Calculated properties

Compound	Symmetry	Case	Theory	Ideal tensile strength along the c axis [GPa]	Elongation at peak tensile stress [%]
Fe-Ni compound Fe5Ni2	R-3m	along: 0 0 1	r2SCAN meta-GGA	18.8	10